NbTa2ZrN4 (110) surface (P4mm), 4.4-Å-thick slab by PET-MAD-S 1.6 (machine-learned potential) → E_surf 1.1 J m⁻²
GdCuO2 (P63/mmc), Ce substituting for Gd, 1 in 8 by DFT (PBEsol) → cell length a 3.609 Å, unit-cell edge length c 11.23 Å, average bond length at the dopant site (6 nearest neighbors) 2.346 Å, change in cell volume per atom 0.904 %
PdBa4P2 (I-42d), Ir replacing Pd, site fraction 1/4 by DFT (PBEsol) (remark: doubtful) → energy of substitution 1.8 eV
Hf2Zr2S5Se3 (P3m1), P substituting for S (site 5 of 5), 1 in 15 by HISS → theoretical electronic gap between occupied and empty levels 0.685 eV
Pt5SnSb (P4/mmm), Pb substituting for Sb, 1 in 4 by DFT (r2SCAN) → energy of substitution 0.7 eV
AlCuI4 (I-4) by WC → theoretical largest energy gap near the Fermi level 2.592 eV, theoretical electronic gap between occupied and empty levels 2.592 eV
Sc5CSe4 (I4/m), neutral vacancy on the Sc sublattice (6-fold site), 30-site supercell by hybrid DFT (HSE06) → DOS within ~0.4 eV of EF 0.337 states/eV per atom
RbSbS2 (P-1), (010) surface, 9.2 Å film by DFT (PBEsol) → theoretical band gap 1.7 eV
PtFe4 (110) surface (I4/m), 9.2-Å-thick slab by HISS → E_vac − EF 3.6 eV
AlCuCa (I4/mmm), neutral vacancy on the Ca sublattice, 30-site supercell by MS-PBEl → DOS within ~0.4 eV of EF 0.393 states/eV per atom
hexagonal Ga2S3, Bi replacing S (site 3 of 3), site fraction 1/18 by DFT (r2SCAN) → cell length a 6.561 Å, unit-cell edge length c 18.15 Å, average bond length at the dopant site (2 nearest neighbors) 2.620 Å, change in cell volume per atom 3.002 %
Al3NiIr2Y3 (P31m), neutral vacancy on the Ir sublattice, 27-site supercell by MS-B86bl → DOS within ~0.4 eV of EF 0.638 states/eV per atom
Hf2S2SeTe (Pm), two-dimensional structure, 1-layer by DFT (LDA) (remark: doubtful) → E_vac − EF 5.3 eV
AlTa2 (I4/mcm) by r²SCAN-L (remark: doubtful: it includes the strain energy of another functional's geometry) → E_f -0.2 eV per atom; vs measured: AlTa2 (P42/mnm): formation enthalpy -34.2 kJ/mol (298 K, Knudsen effusion mass spectrometry)
Fe3As (Pm-3n), Pb replacing As, site fraction 1/8 by DFT (PBEsol) → cell length a 4.580 Å, average bond length at the dopant site (12 nearest neighbors) 2.676 Å, change in cell volume per atom 2.647 %
Mo5Ti2 (0001) surface (R-3m), 6.4-Å-thick slab by rMS-RPBEl → DOS within ~0.2 eV of EF 1.601 states/eV per atom
Au6SrBa2 (10-10) surface (P6/mmm), 21.4-Å-thick slab by PET-OMAD-S (machine-learned potential) → E_surf 0.7 J m⁻²
Mn3Co, (0001) film, about 8 Å thick, with Ru for the outermost Co by DFT (PBEsol) → E_vac − EF 5.1 eV
CaMnFeSi2 (I-4m2), Al substituting for Fe, 1 in 5 by DFT (PBEsol) → energy of substitution 0.3 eV
Sr5AgZn4 (P4/mmm), (101) surface, 11.2 Å film by DFT (r2SCAN) → E_surf 0.7 J m⁻²
RhNb2S6, two-dimensional structure by DFT (PBEsol) → E_vac − EF 5.9 eV
ZnSc3Mg (110) surface (Cmcm), 9.1-Å-thick slab by hybrid DFT (HSE06) → theoretical band gap 0.0 eV
Cu3Pt2Ag3 (C2/m) by EAM (force field) → volume per atom 14 Å3/atom
Pb4SeTe3 (Cmmm) by DFT (PBEsol) → isotropic shear modulus μ (Hill approximation) 27.96 GPa, polycrystalline Young's modulus (Hill) 70.00 GPa, νH 0.252, aggregate compressional wave velocity VP 3.176 km s⁻¹, isotropic aggregate VS 1.829 km s⁻¹, elastic Debye temperature θD 190.4 K